{"formula": "Hf3N8Ti2Zr3", "sg": "No. 8", "case": "V_N (q = 0) (next to 2 Ti and 4 Zr), simulation box of 48 atoms", "xc": "rev-vdW-DF2", "density of states within about 0.4 eV of the Fermi level [states/eV per atom]": 0.375}
{"formula": "Al4SiSr2Zn3", "sg": "No. 115", "case": "H_i (q = 0), 30-atom supercell, referenced to the pure elements", "xc": "r2SCAN+D3(BJ)-ATM", "defect formation energy [eV]": 0.23}